Calculated properties

compound & case & method & remark & thermodynamic energy threshold E_thr at 0 K [eV] \\
\hline
I-loss channel forming SnI2⁻ in DEA to gaseous SnI3 & - & ωB97M-V//ωB97X-D3(BJ) & not checked against measurements & -0.99 \\
the gas-phase ion-pair formation e⁻ + FeH → Fe⁺ + H⁻ + e⁻ & - & B2GP-PLYP-D3(BJ)//ωB97X-D3(BJ) & not checked against measurements; spin-contaminated; a ground state's spin is unsure & 8.80 \\
gas-phase dissociative electron attachment e⁻ + GaMeF → GaMe + F⁻ & - & B2GP-PLYP-D3(BJ)//ωB97X-D3(BJ) & not checked against measurements & 0.70 \\
gas-phase dissociative ionization e⁻ + YCl2(SMe) → YCl2 + SMe⁺ + 2 e⁻ & - & ωB97M-V//ωB97X-D3(BJ) & not checked against measurements & 12.96 \\
the gas-phase dissociative ionization e⁻ + GaH(NH2)2 → GaH(NH2) + NH2⁺ + 2 e⁻ & - & r2SCAN-D4//ωB97X-D3(BJ) & not checked against measurements & 14.73 \\
e + WSF → S + WF+ + 2e (dissociative ionization, gas phase) & - & PBE0-D3(BJ)//ωB97X-D3(BJ) & not checked against measurements & 13.69 \\
gas-phase ion-pair formation e⁻ + SiEt → Si⁻ + C2H5⁺ + e⁻ & - & CCSD(T)//ωB97X-D3(BJ) & not checked against measurements & 9.46 \\
gas-phase dissociative ionization e⁻ + SiH(OEt)2 → SiH(OEt) + OEt⁺ (rearranged) + 2 e⁻ & - & r2SCAN-D4//ωB97X-D3(BJ) & not checked against measurements & 9.83 \\
the gas-phase dissociative ionization e⁻ + Al(OiPr) → Al⁺ + OiPr + 2 e⁻ & - & PBE0-D3(BJ)//ωB97X-D3(BJ) & not checked against measurements & 10.96 \\
the gas-phase dissociative ionization e⁻ + PClBr2 → PBr2 + Cl⁺ + 2 e⁻ & - & r2SCAN-D4//ωB97X-D3(BJ) & not checked against measurements & 16.20 \\
gas-phase reaction e + BiH2 → BiH + H⁺ + 2e & - & PBE0-D3(BJ)//ωB97X-D3(BJ) & not checked against measurements & 15.74 \\
gas-phase dissociative ionization e⁻ + SnH(OMe) → Sn(OMe) + H⁺ + 2 e⁻ & - & CCSD(T)//ωB97X-D3(BJ) & not checked against measurements & 16.28 \\
the gas-phase ion-pair formation e⁻ + TaMeCl → TaCl⁺ + CH3⁻ + e⁻ & - & B2GP-PLYP-D3(BJ)//ωB97X-D3(BJ) & not checked against measurements; a ground state's spin is unsure & 10.48 \\
gas-phase dissociative electron attachment e⁻ + AlMe2(SH) → AlMe2⁻ + SH & - & CCSD(T)//ωB97X-D3(BJ) & not checked against measurements & 3.24 \\
the gas-phase ion-pair formation e⁻ + In(C5Me5)Me2 → InMe2⁺ + C5Me5⁻ + e⁻ & - & ωB97M-V//ωB97X-D3(BJ) & not checked against measurements & 6.85 \\
gas-phase reaction e + RuF3(OH) → RuF2(OH) + F⁺ + 2e & - & B2GP-PLYP-D3(BJ)//ωB97X-D3(BJ) & not checked against measurements; a ground state's spin is unsure & 20.84 \\
gas-phase dissociative electron attachment e⁻ + Hdmae → (CH3)2NCH2CH2 + OH⁻ & parent molecule: 2-dimethylaminoethanol & ωB97M-V//ωB97X-D3(BJ) & not checked against measurements & 2.36 \\
gas-phase DEA reaction SiClBrI2 + e⁻ → SiClI2 + Br⁻ & - & r2SCAN-D4//ωB97X-D3(BJ) & not checked against measurements & 0.24 \\
gas-phase dissociative electron attachment e⁻ + GaH2(OiPr) → GaH(OiPr) + H⁻ & - & PBE0-D3(BJ)//ωB97X-D3(BJ) & not checked against measurements & 2.63 \\
gas-phase dissociative electron attachment e⁻ + Mg(OH)(OMe) → Mg(OMe)⁻ + OH & - & r2SCAN-D4//ωB97X-D3(BJ) & not checked against measurements & 3.36 \\
the gas-phase dissociative ionization e⁻ + tBuCHO → CH3C(CH2)(CH3)CHO⁺ (rearranged) + H + 2 e⁻ & parent molecule: 2,2-dimethylpropanal & B2GP-PLYP-D3(BJ)//ωB97X-D3(BJ) & this method's mean absolute error is over its lab check's limit & 10.96 \\
gas-phase dissociative ionization e⁻ + c-C6H12 → C6H11 (SMILES [CH]1CCCCC1) + H⁺ + 2 e⁻ & parent molecule: cyclohexane & CCSD(T)//ωB97X-D3(BJ) & - & 17.80 \\
electron-impact ion-pair formation from gas-phase MoO(OH) giving Mo(OH)⁺ and O⁻ & - & CCSD(T)//ωB97X-D3(BJ) & not checked against measurements; some of this molecule's thresholds have a large triples correction & 12.97 \\
I-loss channel forming CH3⁻ in DEA to gaseous CH3I & - & PBE0-D3(BJ)//ωB97X-D3(BJ) & not checked against measurements & 2.45 \\